First-principles data

compound & case & theory & remark & result \\
\hline
rock-salt MgO with 4 Be for Mg in 16 formula units & one quasi-random cell, (001) film at -1% biaxial strain, space group P1 & HSE06 on r2SCAN+rVV10 geometries & not checked against measurements & theoretical band gap 6.57 eV \\
zinc-blende-type Al$_{0.83}$Sc$_{0.17}$N alloyed with Y at a cation fraction of 8.33% & stress-free, one quasi-random Al36Sc8Y4N48 cell & HSE06 on r2SCAN+rVV10 geometries & this method missed its lab check & theoretical band gap (counting any defect levels) 4.05 eV \\